DFT results

- chlorine-doped 2H-WSe₂ (P63/mmc) at a doping level of 6.7×10²⁰ atoms/cm³ (2.08% Se-site substitution), non-SOC calculation, bulk layered phase, ordered array of charge-neutral dopants, undoped lattice constants from r2SCAN+rVV10: r²SCAN on r²SCAN+rVV10 geometries (remark: the same calculation in HSE06 missed its lab check) m*e,opt of the undoped host in the RBA at matched carrier density 0.572 m0, unscreened plasma energy of the undoped host in the rigid-band approximation at the same electron concentration 1.27 eV
- surface reaction IrF₆(ads) + B(ads) → IrF₅(ads) + BF(ads) on Ir(111) bearing 21.3 preadsorbed B per nm², slab area 1.03 × 10⁻¹⁴ cm² per cell: optB88-vdW//rev-vdW-DF2 (remark: the same calculation in rev-vdW-DF2 missed its lab check on clean surfaces' barriers; the surface itself rearranges; an adsorbed state may be short-lived; the search may have missed a lower arrangement of the layer; the barrier may be too low, as DFT didn't follow the whole path; only an estimate, as no saddle converged) Ea relative to separately adsorbed reactants 0.96 eV
- the gas-phase protolysis Rh(EtCp)(cod) + HCl → Rh(cod)Cl + EtCpH, EtCpH: 1-ethylcyclopentadiene, cod: 1,5-cyclooctadiene: ωB97X-D3(BJ) entropy of activation at 298 K and 1 bar (singlet pathway, from separated reactants) -147.3 J/(mol K), zero-point energy correction to the activation enthalpy from separated reactants (singlet pathway) 2.9 kJ/mol
- beta-Si₃N₄ [P6₃/m], Pd atom occupying a Si lattice site (Pd_Si), charge 0, spin 1, about C1 symmetry, nucleus: Si with 4 N at 1.68 to 1.74 Å, 3.07 Å from the atom with the most spin: DD-PBE0 on HSE06 geometries (remark: the ground state is unsure) integrated spin magnetization in the atom's Voronoi volume 0.011 electrons
- gas-phase ligand exchange PtH2(MeCp)(CH3) + AlH3 → PtH3(MeCp) + AlH2(CH3): ωB97X-D3(BJ) entropy of the singlet transition state for step 1 of 2 relative to the separated reactants at 298 K and 1 bar -152.5 J/(mol K), ZPE(TS) − ΣZPE(separated reactants) for step 1 of 2 on the singlet path 6.9 kJ/mol
- SiO₂(101) (α-cristobalite, 4.9 single silanols/nm²), band of the C-C stretch of CH3 bonded to C (mixed with the rock of CH3 bonded to C; the higher in wavenumber of 2 such; 2 modes per cell) at the reacting site after the step O-H* + Hf(OEt)4 → O-Hf(OEt)3* + EtOH, computational cell 1.6 nm² in area: DFT-PBEsol (remark: not checked against measurements; the product may have lower forms; rough, from few k-points) in-plane infrared intensity Ix + Iy per cell 11 km/mol
- initially bare monoclinic HfO2(-111), after adding 10.7 HCl per nm², one impact of a neutral 25 eV Ar atom, projectile launched perpendicular to the surface, aimed to miss chlorine 1.4 Å deep by 1.65 Å and hydrogen 4.0 Å deep by 0.67 Å, 0 K substrate, depths taken from the highest host atom, negative above it: r²SCAN molecular dynamics (remark: the total energy wasn't well conserved; one trajectory, not a mean) potential energy change at 1.2 fs -0.01 eV, potential energy change at 7.1 fs 0.03 eV, potential energy change at 13 fs 0.19 eV, potential energy change at 18.9 fs 0.49 eV, potential energy change at 24.9 fs 0.65 eV, potential energy change at 30.9 fs 0.47 eV
- BiSbTe3 [P2/m], Cl on Te's site, an ordered alloy, on the 1e site with 2 Sb + 4 Bi neighbours at a mean 3.23 Å, with the pure elements as reservoirs: DFT-HSE06 (remark: an unsure finite-size correction; not checked against measurements) defect formation enthalpy with the Fermi energy at midgap -0.78 eV, equilibrium charge state for a mid-gap Fermi level 1 e, energy of formation for net charge +1 with the electron chemical potential at the VBM -1.10 eV
- 4H-SiC [P63mc], Mg on Si's site next to Sc on Si's site, 4H polytype, charge -1, Cs symmetry, local vibrational mode: the highest of 3, mostly of atoms other than the defect's Mg, in a phonon gap: HSE06 at r²SCAN's lattice (remark: its lab check passed, but had no case like this; the ground state's spin is unsure) harmonic frequency 714 1/cm
- amorphous ternary oxide containing indium and zinc in a mole ratio of 1 to 5, O atom (bonded to 1 In and 3 Zn; 3.63 Å from the defect) at interstitial H (charge -1; as a hydroxyl; nearest metals Zn at 2.4 Å, Zn at 2.4 Å, Zn at 2.5 Å, Zn at 2.6 Å and Zn at 2.6 Å): DFT-r2SCAN (remark: not checked against measurements; a learned potential made the glass; it may ionize in a larger cell; metals trap two of the electrons, and in HSE06 such forms are almost never as stable as charge +1; includes a lasting rearrangement of the glass; without the cell's charged background, about 0.2 eV higher per unit of positive charge; with the core hole its sign may differ) initial-state O 1s core-level shift (CLS) from the mean O binding energy in the defect-free film -0.08 eV, initial-state chemical shift of the O 1s XPS binding energy from the same atom's defect-free value -0.39 eV
- Zr diffusion along the Σ5 (310)[001] symmetric tilt grain boundary in fcc Rh: DFT-PBEsol (remark: the same calculation in r2SCAN missed its lab check; may depend on the cell's width) energy of substitutional Zr paired with an Rh-site vacancy, relative to the lowest-energy Zr state there 1.32 eV
- H₂ on Al/Ir-terminated IrAl(110) with 11.7 preadsorbed H atoms/nm², slab area 1.02 × 10⁻¹⁴ cm² per cell: optB88-vdW//rev-vdW-DF2 (remark: the same calculation in rev-vdW-DF2 missed its lab check on clean surfaces) adsorption energy E_ads (negative = bound) -0.08 eV
- IrSi [Pnma], MnP-type structure, axes b < a < c, in shear on (001) along [010], other stresses relaxed: DFT-r2SCAN E_strain at shear strain γ = 14% 112.0 meV per atom, E_strain at shear strain γ = 17.5% 157.2 meV per atom
- amorphous InGaZnO4 with 6.9 OH per nm², C atom (in C8H19N2OW; bonded to 3 H and C; one of 6 alike) of the adsorbed product of the step O-W(NtBu)2(NMe2)* + H2O → O-W(NtBu)2(OH)* + HNMe2 (earlier: W(NtBu)2(NMe2)2 binds at O-H and loses NMe2 as HNMe2), coverage 0.86 per nm²: r²SCAN ΔSCF on r²SCAN+rVV10 geometries (remark: not checked against measurements; one small patch, and a learned potential made the glass; the surface is metastable, as it has a lower form; the product may have lower forms) core-level C 1s binding-energy shift (relative to C bonded to 3 H and C in gaseous W(NtBu)2(NMe2)2) -0.32 eV, initial-state part of the C 1s shift (relative to C bonded to 3 H and C in gaseous W(NtBu)2(NMe2)2) 0.46 eV, final-state (screening) part of the C 1s shift (relative to C bonded to 3 H and C in gaseous W(NtBu)2(NMe2)2) -0.78 eV
- ordered Hf₀.₅Zr₀.₅O₂ [Pc], Sc atom occupying a Hf lattice site (Sc_Hf), polar orthorhombic phase, Hf and Zr in alternate (001) planes, charge +1, spin 1, about C1 symmetry, nucleus: Zr with 7 O at 2.10 to 2.24 Å, 2.16 Å from the atom with the most spin: DFT-HSE06 (remark: a lower, rearranged state exists; the isotropic part is numerically unsure by about 3 MHz; the isotropic part lacks core polarization) a_iso(⁹¹Zr) 6.39 MHz
- Ru at the coincidence interface of Ir(111) with Ta-terminated WC-type TaN(0001), one solute atom per 1.02 nm², matched at 16:13 surface cells, rotated by 13.9°, TaN strained by 2.7% and 2.7%: RPBE (remark: not checked against measurements; an idealized interface, with no sites tried inside the TaN) min E_seg vs. substitutional solute in bulk Ir (E_seg < 0: segregation favored) 0.05 eV
- Ge3≡Ge• dangling bond near the GeO₂/Ge(111) interface, 0.9 Å into the Ge from interface 2, total charge 0, reaction: Ge• + H2 → Ge-H + H: LC-ωPBE + transition-state theory with a kT/h prefactor (remark: one path at one site in one model; the released atom ends up bonded, not free; not checked against measurements) log10 of the zero-point-energy-corrected forward reaction frequency in Hz (s⁻¹) at 125 °C -1.3, log10 of the zero-point-energy-corrected forward reaction frequency in Hz (s⁻¹) at 400 °C 4.7, log10 of the ZPE-corrected reverse rate constant in s⁻¹ at 125 °C 5.2, log10 of the ZPE-corrected reverse rate constant in s⁻¹ at 400 °C 8.6
- clean Mo(110) surface, one impact of a neutral 25 eV Cl atom, at normal incidence, aiming point 0.1 Å from the highest Mo atom, line of incidence 0.10 Å from surface Mo and 1.47 Å from Mo at a depth of 2.1 Å, substrate at 0 K, depths relative to the highest substrate atom, positive into the substrate: r²SCAN molecular dynamics (remark: one trajectory, not a mean) potential energy change at 38.1 fs 4.04 eV, potential energy change at 79.6 fs 13.02 eV, potential energy change at 376.3 fs 8.52 eV
- Ni3Al [Pm-3m], interstitial S, under 1 bar each of H2S and H2, if no compound forms: r²SCAN+rVV10 on rescaled r²SCAN geometries (remark: not checked against measurements; run without spin, though r2SCAN would give the crystal moments) log₁₀ solubility of S (S/host atomic ratio) at 100 °C -21.7, log₁₀ solubility of S (S/host atomic ratio) at 400 °C -13.7, log₁₀ solubility of S (S/host atomic ratio) at 800 °C -9.9
- cleavage of hydrogen from surface-bound AlHF, with AlF and H both staying adsorbed, on Ni₂Al₃(101̄1) terminated by aluminum: RPBE//rev-vdW-DF2 intrinsic activation energy of the surface step, from the adsorbed reactant 0.41 eV
- amorphous 2:1:2 indium-gallium-zinc oxide, O atom (neighbours Zn at 2.01 Å (which has 4 O), In at 2.07 Å (4 O), In at 2.23 Å (6 O), In at 2.30 Å (6 O); 3.77 Å from the defect) at an O vacancy holding one H (charge -1; as H on metal; the missing O was bonded to 2 In and 1 Ga; nearest metals Ga at 1.6 Å, In at 1.6 Å, In at 2.8 Å, Ga at 3.2 Å and Zn at 3.5 Å): LAK ΔSCF on r²SCAN geometries (remark: not checked against measurements; a learned potential made the glass; it may ionize in a larger cell; metals trap two of the electrons, and in HSE06 such forms are almost never as stable as charge +1; without the cell's charged background, about 0.2 eV higher per unit of positive charge) core-electron binding energy shift ΔCEBE of O 1s from the O mean in the defect-free film 0.33 eV
- Si–Co–Si-terminated CoSi₂(111) dosed from the pristine state to 8.2 adsorbed Cl per nm², periodic surface cell, 1.10 nm² in area: r²SCAN+rVV10 electronic work function 5.92 eV, work function shift with respect to the unmodified surface 0.59 eV
- Al₃Ir [P6₃/mmc], free-standing 0.43 nm thick (11-20) film, 2 atomic layers thick, [0001] transport direction, T = 300 K: PBEsol on rescaled r²SCAN geometries (remark: not checked against measurements) ballistic electrical conductance per unit transverse length 3.05 G₀/nm, conductance per unit cross-section in the ballistic limit 0.554 ×10¹⁵ S/m², conductance per unit cross section relative to bulk in the ballistic limit 1.41, fraction of bulk conductivity at the same constant scattering time 1.44
- diamond cubic Si [Fd3̄m], substitutional Au impurity adjacent to a substitutional Te impurity (Au_Si–Te_Si), charge 0, spin 1/2, about Cs symmetry, nucleus: Si with 4 Si at 2.34 to 2.36 Å, 5.77 Å from the atom with the most spin, mean of 2 alike: DFT-HSE06 integrated spin magnetization in the atom's Voronoi volume 0.015 electrons, s contribution to the site's PAW-sphere spin magnetisation 0.001 electrons, l = 1 component of the spin population in the atom's PAW sphere 0.006 electrons